According to HSE06, S migration by the interstitial mechanism in Si3N4 (P63/m) (β-phase, charge -2) has an E_mig along [0 0 1] of 0.09 eV.

At the r2SCAN level, In(i) diffusion in zinc-blende ZnS (+1 charge state) shows an E_m (3D) of 0.39 eV.

According to RPA+ on r2SCAN's orbitals, vacancy-mediated nitrogen diffusion on the carbon sublattice in 3C-silicon carbide (+2 charge state, unpaired electrons: 1) (remark: r2SCAN's own value at that k-point differs by 0.37 eV from that with the cell's usual sampling, so the defect's levels disperse or its state differs; The program warned of lost_moment; this method missed its lab check) has an E_m (3D) of 4.40 eV.

According to r2SCAN on a learned potential's paths, phosphorus diffusion via vacancies in vanadium tetraphosphide (VP4) (C2/c) (path: the easiest) has an E_m of 0.65 eV.

According to RPA+ on r2SCAN's orbitals, Zn migration by the interstitial mechanism in CdTe (zinc-blende, charge +2) (remark: this method missed its lab check) has an E_m (3D) of 0.76 eV.

According to HSE06 on a learned potential's paths, oxygen diffusion via vacancies in corundum-type Mg4Ta2O9 (ion charge: -2, path: the easiest) has an E_m of 1.30 eV.

At the RPA+ on r2SCAN's orbitals level, Ti(i) diffusion in β-gallium oxide (+2 charge state) (remark: In r2SCAN a form with the displaced host atom further from the guest, or the host further rearranged, lies up to 0.2 eV below the lowest compact form; In r2SCAN, at the highest saddle, a mostly filled level lies 0.21 eV above the host's conduction edge, so with that method's gap the defect may not hold this charge there; The program warned of excitonic_instability at the lowest form or on the highest hop, so an electronic state may not be the lowest; At the highest saddle the closed shell isn't the lowest electronic state; r2SCAN's gap at that k-point is only 0.15 eV in one structure, and the RPA is unsure at small gaps; r2SCAN's own value at that k-point differs by 0.39 eV from that with the cell's usual sampling, so the defect's levels disperse or its state differs; this method missed its lab check) shows a migration energy E_m parallel to [0 0 1] of 1.38 eV.

According to r2SCAN on a learned potential's paths, magnesium diffusion via vacancies in LaMg9Rh3 (C2/m) (path: the easiest) has an E_m of 0.50 eV.

At the r2SCAN level, Hf migration by the interstitial mechanism in La2O3 (P-3m1) (hexagonal, charge +2, unpaired electrons: 2) (remark: The lowest form's or the saddle's largest moves, in the smaller cell and then in HSE06, add up to over 0.8 Å, so HSE06's value is less sure) shows a migration energy barrier E_m parallel to the (0 0 1) plane of 1.89 eV.

At the r2SCAN level, Ar migration by the interstitial mechanism in TiO2 (I41/amd) (anatase, charge 0) shows an E_m (3D) of 0.58 eV.

At the r2SCAN level, F migration by the interstitial mechanism in BN (P63/mmc) (hexagonal, charge -1) shows a migration energy barrier E_m parallel to the (0 0 1) plane of 0.49 eV.

According to r2SCAN, potassium diffusion via vacancies in rock-salt potassium hydride (-1 charge state) has a hopping barrier ΔE_m for the shortest site-to-site jump (4.00 Å) of 0.46 eV.

At the HSE06 level, Sn migration by the interstitial mechanism in Ge (diamond-cubic, charge +2) shows an E_m (3D) of 1.30 eV.

At the HSE06 on a learned potential's paths level, Ba(i) diffusion in Ba2Ta6O15(TeO3)2 (C2/m) (ion charge: 2, path: the easiest) shows an E_m of 5.52 eV.

At the RPA+ on r2SCAN's orbitals level, Cu(i) diffusion in bulk 2H-tungsten disulfide (+1 charge state) (remark: this method missed its lab check) shows an energy barrier for diffusion within the (0 0 1) plane of 0.36 eV.

According to r2SCAN, Ru(i) diffusion in silicon (Si) (neutral, unpaired electrons: 2) (remark: By the program's test, r2SCAN's top is a crossing of two electronic states, and not a smooth saddle) has an E_m (3D) of 1.10 eV.

According to r2SCAN, vacancy-mediated zinc diffusion on the gallium sublattice in gallium arsenide (GaAs) (-4 charge state) (remark: The guest and the vacancy have formal charges of one sign, so they may repel, and be kept together only by the definition) has an E_m (3D) of 2.03 eV and a highest solute-jump saddle-point energy E_sp of 1.61 eV.

At the HSE06 level, vacancy-mediated sulfur diffusion on the arsenic sublattice in aluminum arsenide (AlAs) (-2 charge state) shows an E_m (3D) of 2.76 eV and a highest solute-jump saddle-point energy E_sp of 2.35 eV.

At the RPA+ on HSE06's orbitals level, Ag(i) diffusion in aluminum nitride (AlN) (+1 charge state) (remark: this method missed its lab check) shows an energy barrier for diffusion within the (0 0 1) plane of 1.02 eV.

According to RPA+ on HSE06's orbitals, Ge(i) diffusion in ordered zinc-blende InGaAs2 (+2 charge state) (remark: The program warned of gap_may_close) has an energy barrier for diffusion within the (0 0 1) plane of 1.01 eV.

At the HSE06 level, He(i) diffusion in magnesium oxide (MgO) (neutral) shows an E_m (3D) of 0.75 eV.

According to HSE06, P(i) diffusion in polar orthorhombic hafnium oxide (-1 charge state) has an E_mig along [1 0 0] of 0.67 eV.

At the HSE06 on a learned potential's paths level, oxygen diffusion via vacancies in Hf3ZrO8 (P1) (ion charge: -2, path: the easiest) shows an E_m of 0.64 eV.

At the HSE06 level, Au migration by the interstitial mechanism in Al2O3 (θ-phase, charge +1) (remark: this method missed its lab check) shows a migration energy E_m parallel to [0 1 0] of 0.35 eV.